Compound  System  Theory  Remark  Formation energy for an electron chemical potential equal to the electrode Fermi level, using double-hcp La and hcp Ti as elemental references [eV]
La_Ti in the TiN(001)/m-HfO2(010)/TiN(001) stack with 3.7 excess O per nm²  in the interfacial atomic layer of the electrode at interface 1, 5 N and 1 O nearest neighbours, areal density 9.4×10¹³ cm⁻²  LAK  one site in one model; not checked against measurements  2.51